{"compound": "(11-20) trigonal CdHgSTe surface", "space_group": "P3m1", "system": "8.7 Å film", "method": "PW91", "remark": "doubtful: it includes the strain energy of another functional's geometry", "surface energy σ [J m⁻²]": 0.1}
{"compound": "(11-20) wurtzite CuCl surface", "system": "5.6 Å film", "method": "PBE+D3(BJ)", "remark": "doubtful: it includes the strain energy of another functional's geometry", "surface energy σ [J m⁻²]": 0.1}
{"compound": "MnP-type PdSi", "space_group": "Pnma", "system": "(001) surface, 15.2 Å film", "method": "DFT (PBEsol)", "surface energy σ [J m⁻²]": 1.8}
{"compound": "(11-20) trigonal Si2CGe surface", "space_group": "P3m1", "system": "7.0 Å film", "method": "PET-OMAD-S (machine-learned potential)", "surface energy σ [J m⁻²]": 0.6}
{"compound": "(10-10) hexagonal MnSb surface", "space_group": "P6_3/mmc", "system": "6.9 Å film", "method": "vdW-DF2", "remark": "doubtful: it includes the strain energy of another functional's geometry", "surface energy σ [J m⁻²]": 0.5}
{"compound": "(11-20) hexagonal Hg surface", "space_group": "P6/mmm", "system": "14.0 Å film", "method": "PET-OMat-S (machine-learned potential)", "surface energy σ [J m⁻²]": 0.1}
{"compound": "(010) monoclinic AuCu3Sn4 surface", "space_group": "C2/m", "system": "6.3 Å film", "method": "DFT (PBEsol)", "surface energy σ [J m⁻²]": 1.0}
{"compound": "(11-20) rhombohedral TiHfCN surface", "space_group": "R3m", "system": "9.4 Å film", "method": "r2SCAN+SOC", "remark": "doubtful: it includes the strain energy of another functional's geometry", "surface energy σ [J m⁻²]": 3.4}
{"compound": "(010) monoclinic In4GaP4As surface", "space_group": "Cm", "system": "6.2 Å film", "method": "PBE+D3(BJ)", "remark": "doubtful: it includes the strain energy of another functional's geometry", "surface energy σ [J m⁻²]": 0.9}
{"compound": "(001) CsGaS2-mC16 surface", "space_group": "C2/c", "system": "5.5 Å film", "method": "vdW-DF-cx", "remark": "doubtful: it includes the strain energy of another functional's geometry", "surface energy σ [J m⁻²]": 0.4}
{"compound": "(0001) hcp Cu surface", "system": "12.6 Å film", "method": "EAM (force field)", "surface energy σ [J m⁻²]": 1.2, "experiment": "Cu (Fm-3m): mean surface energy 1.7 J/m² (solid-vapor)"}
{"compound": "thenardite (Na2SO4)", "space_group": "Fddd", "system": "(010) surface, 4.8 Å film", "method": "DFT-LDA", "surface energy σ [J m⁻²]": 0.4}
{"compound": "(11-20) trigonal MgZnSSe surface", "space_group": "P3m1", "system": "10.0 Å film", "method": "DFT (PBEsol)", "surface energy σ [J m⁻²]": 0.4}
{"compound": "(010) orthorhombic NiGe surface", "space_group": "Pnma", "system": "7.0 Å film", "method": "PET-OMat-S (machine-learned potential)", "surface energy σ [J m⁻²]": 1.4}
{"compound": "In2GaAlN4", "space_group": "Cm", "system": "(010) surface, 6.7 Å film", "method": "DFT (PBE)", "surface energy σ [J m⁻²]": 1.4}
{"compound": "(11-20) rhombohedral InGaN2 surface", "space_group": "R-3m", "system": "9.4 Å film", "method": "r2SCAN meta-GGA", "surface energy σ [J m⁻²]": 1.6}
{"compound": "B20 NiSi", "space_group": "P213", "system": "(001) surface, 11.2 Å film", "method": "DFT (PBEsol)", "surface energy σ [J m⁻²]": 1.1}
{"compound": "Te8Se", "space_group": "C2", "system": "(100) surface, 3.7 Å film", "method": "DFT (PBEsol)", "surface energy σ [J m⁻²]": 0.2}
{"compound": "monoclinic InGaO3", "space_group": "C2/m", "system": "(100) surface, 19.4 Å film", "method": "PBEsol+D3(BJ)", "remark": "doubtful: it includes the strain energy of another functional's geometry", "surface energy σ [J m⁻²]": 0.9}
{"compound": "(001) tetragonal HfGeO4 surface", "space_group": "I4_1/a", "system": "10.5 Å film", "method": "DFT (PBE)", "remark": "doubtful: it includes the strain energy of another functional's geometry", "surface energy σ [J m⁻²]": 0.9}
{"compound": "(100) monoclinic NbAs2 surface", "space_group": "C2/m", "system": "16.3 Å film", "method": "DFT (PBEsol)", "surface energy σ [J m⁻²]": 1.7}
{"compound": "TaGe2", "space_group": "Fddd", "system": "(001) surface, 4.4 Å film", "method": "PET-MAD-S 1.6 (machine-learned potential)", "surface energy σ [J m⁻²]": 1.6}
{"compound": "(0001) alpha-quartz GeO2 surface", "system": "5.6 Å film", "method": "DFT (PBEsol)", "remark": "doubtful: it includes the strain energy of another functional's geometry", "surface energy σ [J m⁻²]": 1.8}
{"compound": "(11-20) rhombohedral SbBN2 surface", "space_group": "R3m", "system": "5.8 Å film", "method": "PBE+D3", "remark": "doubtful: it includes the strain energy of another functional's geometry", "surface energy σ [J m⁻²]": -1.6}